Simulation summary

## m-hafnium oxide, pair made of substitutional W on the Hf site and substitutional C on the O site, charge +1, spin 1/2, on the O site with 4 Hf at a mean 2.20 Å, about C1 symmetry, nucleus: O with 3 Hf at 2.15 to 2.29 Å and 1 W at 2.25 Å, 2.56 Å from the atom with the most spin
hybrid DFT (HSE06) results
remark: this charge is never the stable one
¹⁷O principal hyperfine coupling constant (smallest in magnitude): -12.0 MHz
¹⁷O HFC principal value Aii (second largest in magnitude): -12.7 MHz
¹⁷O A-tensor eigenvalue of largest magnitude: -28.5 MHz
core spin-polarisation contribution to A_iso(¹⁷O): 4.03 MHz

## α-alumina, pair made of substitutional Ga on the Al site and substitutional Ga on the Al site, charge +1, spin 1/2, about C1 symmetry, nucleus: O with 4 Al at 1.89 to 2.08 Å, 2.42 Å from the atom with the most spin
hybrid DFT (HSE06) results
¹⁷O principal hyperfine coupling constant (smallest in magnitude): 10.0 MHz
¹⁷O HFC principal value Aii (second largest in magnitude): 10.1 MHz
¹⁷O A-tensor eigenvalue of largest magnitude: -113 MHz
core spin-polarisation contribution to A_iso(¹⁷O): 34.3 MHz

## m-zirconia, substitutional Nb on the Zr site, charge 0, spin 1/2, about C1 symmetry, nucleus: O with 1 Nb at 2.13 Å and 3 Zr at 2.16 to 2.27 Å, 2.13 Å from the atom with the most spin
hybrid DFT (HSE06) results
¹⁷O principal hyperfine coupling constant (smallest in magnitude): 3.65 MHz
¹⁷O HFC principal value Aii (second largest in magnitude): -4.60 MHz
¹⁷O A-tensor eigenvalue of largest magnitude: 5.09 MHz
core spin-polarisation contribution to A_iso(¹⁷O): 0.78 MHz